First-principles data

Ho₃P₂Se in P3̄m1, (101̄2) face; the study of adsorption in HSE06+D4 (starting from r²SCAN's structures); ΔE_ads of H (HSE06-D4) 0.19 eV
HfPdGa in P-62m, (11-21) surface; the study of adsorption in HSE06+D4 (starting from r²SCAN's structures); ΔE_ads of H (HSE06-D4) -1.10 eV
RbMo₆Se₇ in R3̄, (101̄1) face; the study of adsorption in HSE06+D4 (starting from r²SCAN's structures) (remark: at this coverage); ΔE_ads of H (HSE06-D4) -0.05 eV; energy of adsorption of OH from the D4-corrected HSE06 hybrid functional 0.24 eV; HSE06-D4 adsorption energy of H relative to that of OH -0.28 eV
Li3Ag3Sn in R3m, (0001) surface; the study of adsorption in HSE06+D4 (starting from r²SCAN+rVV10's structures); ΔE_ads of H (HSE06-D4) 0.03 eV
TiSnS3 in Pnma, (001) surface, slab: large; the study of adsorption in HSE06+D4 (starting from r²SCAN+rVV10's structures); ΔE_ads of H (HSE06-D4) 0.17 eV
Cs₂SnTe₄ in Pnma, (101) face; the study of adsorption in HSE06+D4 (starting from r²SCAN+rVV10's structures) (remark: at this coverage); ΔE_ads of H (HSE06-D4) 0.70 eV
TaNb₂Au in Cmmm, (001) face; the study of adsorption in HSE06+D4 (starting from r²SCAN's structures); ΔE_ads of H (HSE06-D4) -0.85 eV; energy of adsorption of CH₃ from the D4-corrected HSE06 hybrid functional 0.83 eV; HSE06-D4 adsorption energy of H relative to that of CH₃ -1.68 eV
MoGa₂ in Fddd, (001) face; the study of adsorption in HSE06+D4 (starting from r²SCAN's structures); ΔE_ads of H (HSE06-D4) -0.39 eV; ΔE_ads of S (HSE06-D4) -1.78 eV; E_ads(H) − E_ads(S) (HSE06+D4) 1.39 eV
Rh₃InSnSe₂ in R3̄m, (0001) face; the study of adsorption in HSE06+D4 (starting from r²SCAN+rVV10's structures); ΔE_ads of H (HSE06-D4) -0.78 eV
chalcopyrite cadmium tin diarsenide, (110) face, slab: large; the study of adsorption in HSE06+D4 (starting from r²SCAN+rVV10's structures); ΔE_ads of H (HSE06-D4) -0.03 eV
CdIn₂GeN₄ in I4̄2m, (102) face; the study of adsorption in HSE06+D4 (starting from r²SCAN's structures) (remark: at this coverage); ΔE_ads of H (HSE06-D4) -1.46 eV
Cs2GeSe3 in C2/m, (11-1) surface; the study of adsorption in HSE06+D4 (starting from r²SCAN+rVV10's structures); ΔE_ads of H (HSE06-D4) 1.04 eV
Zr4GaN2 in Cmcm, (130) surface; the study of adsorption in HSE06+D4 (starting from r²SCAN's structures); ΔE_ads of H (HSE06-D4) -1.63 eV; ΔE_ads of N (HSE06-D4) -2.62 eV; E_ads(H) − E_ads(N) (HSE06+D4) 0.99 eV
YCu₂P₂ in P3̄m1, (101̄1) face; the study of adsorption in HSE06+D4 (starting from r²SCAN's structures); ΔE_ads of H (HSE06-D4) -0.55 eV
RuCuGa2 in Cmme, (110) surface; the study of adsorption in HSE06+D4 (starting from r²SCAN's structures); ΔE_ads of H (HSE06-D4) -0.64 eV; ΔE_ads of N (HSE06-D4) 0.24 eV; E_ads(H) − E_ads(N) (HSE06+D4) -0.89 eV
chalcopyrite magnesium silicon arsenide, (110) face; the study of adsorption in HSE06+D4 (starting from r²SCAN's structures); ΔE_ads of H (HSE06-D4) 0.03 eV
Ba₃Au₄Ge₄ in Immm, (114) face; the study of adsorption in HSE06+D4 (starting from r²SCAN's structures); ΔE_ads of H (HSE06-D4) -0.28 eV; ΔE_ads of N (HSE06-D4) 0.13 eV; E_ads(H) − E_ads(N) (HSE06+D4) -0.40 eV
ScHf₂N₃ in P3̄m1, (0001) face; the study of adsorption in HSE06+D4 (starting from r²SCAN's structures); ΔE_ads of H (HSE06-D4) -1.52 eV
Y₂Mo₃O₁₂ (yttrium molybdate) in C2/c, (010) face; the study of adsorption in HSE06+D4 (starting from r²SCAN's structures); ΔE_ads of H (HSE06-D4) -0.24 eV
Cd₄TeSe₃ in Pmm2, (010) face; the study of adsorption in HSE06+D4 (starting from r²SCAN's structures) (remark: at this coverage); ΔE_ads of H (HSE06-D4) 0.80 eV
CdAlSbTe in R3m, (112̄0) face; the study of adsorption in HSE06+D4 (starting from r²SCAN's structures); ΔE_ads of H (HSE06-D4) 0.35 eV